crystal, system, method, remark, result
the gas-phase protolysis W(NH2)2Br3 + NH3 → W(NH2)3Br2 + HBr, -, PBE0-D3(BJ)//ωB97X-D3(BJ), the same calculation in ωB97M-V missed its lab check on activation energies; the saddle lies below the separated products; strong spin-orbit coupling is left out, H(TS) − H(separated reactants) at 298 K on the doublet (S = 1/2) surface -4.0 kJ/mol
the gas-phase ligand exchange AlH(CH3)2 + SiH(CH3)3 → AlH2(CH3) + Si(CH3)4, -, PBE0-D3(BJ)//ωB97X-D3(BJ), not checked against measurements, enthalpic barrier at 298 K from infinitely separated reactants along the singlet reaction path 77.4 kJ/mol
reaction of Sn(CH3)4 with HI to form Sn(CH3)3I and CH4 in the gas phase, -, ωB97M-V//ωB97X-D3(BJ), this method missed its lab check on activation energies, enthalpic barrier at 298 K from infinitely separated reactants along the singlet reaction path 80.2 kJ/mol
gas-phase abstraction Mo(PhMe)2 + H → Mo(cyclo[C(CH2)CHCHCHCHCH])(PhMe) + H2, -, PW6B95-D3(BJ)//ωB97X-D3(BJ), the same calculation in ωB97M-V missed its lab check on activation energies, H(TS) − H(separated reactants) at 298 K on the doublet (S = 1/2) surface 20.7 kJ/mol
gas-phase abstraction Rh(acac)(cod) + CH3 → Rh(CH3C(O)CHC(CH2)O)(cod) + CH4, "acac: acetylacetonate, cod: 1,5-cyclooctadiene", PBE0-D3(BJ)//ωB97X-D3(BJ), the same calculation in ωB97M-V missed its lab check on activation energies, H(TS) − H(separated reactants) at 298 K on the doublet (S = 1/2) surface 23.7 kJ/mol
gas-phase abstraction Ru(PhEt)(chd) + F → Ru(cyclo[C(CH2CH2)CHCHCHCHCH])(chd) + HF, "PhEt: ethylbenzene, chd: 1,3-cyclohexadiene", PW6B95-D3(BJ)//ωB97X-D3(BJ), the same calculation in ωB97M-V missed its lab check on activation energies, H(TS) − H(separated reactants) at 298 K on the doublet (S = 1/2) surface -110.1 kJ/mol
gas-phase oxidative addition Ir(acac)(cod) + CH3CH2I → Ir(C2H5)(acac)(cod)I, "acac: acetylacetonate, cod: 1,5-cyclooctadiene", r²SCAN-D4//ωB97X-D3(BJ), the same calculation in ωB97M-V missed its lab check on activation energies; backside and radical paths weren't searched, enthalpic barrier at 298 K from infinitely separated reactants along the singlet reaction path 106.8 kJ/mol
gas-phase protolytic ligand exchange between HfCl4 and (CH3)2NNH2 forming Hf(CH3N(CH3)NH)Cl3 and HCl, -, PBE0-D3(BJ)//ωB97X-D3(BJ), the same calculation in ωB97M-V missed its lab check on activation energies; the saddle lies below the separated products, enthalpic barrier at 298 K from infinitely separated reactants along the singlet reaction path 8.7 kJ/mol
reaction of GeCl3I with HI to form GeCl2I2 and HCl in the gas phase, -, r²SCAN-D4//ωB97X-D3(BJ), the same calculation in ωB97M-V missed its lab check on activation energies, enthalpic barrier at 298 K from infinitely separated reactants along the singlet reaction path 113.8 kJ/mol
reaction of Al(C2H5)2(OH) with H2O to form Al(C2H5)(OH)2 and C2H6 in the gas phase, -, ωB97M-V//ωB97X-D3(BJ), this method missed its lab check on activation energies, enthalpic barrier at 298 K from infinitely separated reactants along the singlet reaction path -12.1 kJ/mol
the gas-phase abstraction ZrCl4 + GeH3 → ZrCl3 + GeH3Cl, -, PW6B95-D3(BJ)//ωB97X-D3(BJ), the same calculation in ωB97M-V missed its lab check on activation energies; the saddle lies below the separated products, H(TS) − H(separated reactants) at 298 K on the doublet (S = 1/2) surface 38.6 kJ/mol
the gas-phase oxidative addition Cu(acac) + NH3 → CuH(acac)(NH2), acac: acetylacetonate, PW6B95-D3(BJ)//ωB97X-D3(BJ), the same calculation in ωB97M-V missed its lab check on activation energies, activation enthalpy ΔH‡ at 298 K for the triplet pathway from isolated reactants 242.6 kJ/mol
gas-phase formation of GeCl3F and SiClF3 from GeCl4 and SiF4 via ligand exchange, -, PBE0-D3(BJ)//ωB97X-D3(BJ), not checked against measurements, enthalpic barrier at 298 K from infinitely separated reactants along the singlet reaction path 165.0 kJ/mol
reaction of Ga(C2H5)3 with PH3 to form Ga(C2H5)2(PH2) and C2H6 in the gas phase, -, r²SCAN-D4//ωB97X-D3(BJ), the same calculation in ωB97M-V missed its lab check on activation energies, enthalpic barrier at 298 K from infinitely separated reactants along the singlet reaction path 70.0 kJ/mol
the gas-phase reaction Hf(MeCp)2(CH3)2 + SiH(NH2)3 → HfH(MeCp)(CH3)2 + Si(NH2)3(cyclo[C(CH3)CHCHCHCH]), second reactant: a molecular model of a hydride on nitride; surface modeled: silicon nitride, ωB97M-V//ωB97X-D3(BJ), "not checked against measurements; the saddle lies below the separated products; another of the model's groups binds in the highest saddle, which may lie too low", enthalpic barrier at 298 K from infinitely separated reactants along the singlet reaction path 162.5 kJ/mol
reaction SiH3N(CH3)2(g) + Si2Cl6(g) → SiH3SiCl3(g) + SiCl3N(CH3)2(g), -, PW6B95-D3(BJ)//ωB97X-D3(BJ), not checked against measurements, enthalpic barrier at 298 K from infinitely separated reactants along the singlet reaction path 102.4 kJ/mol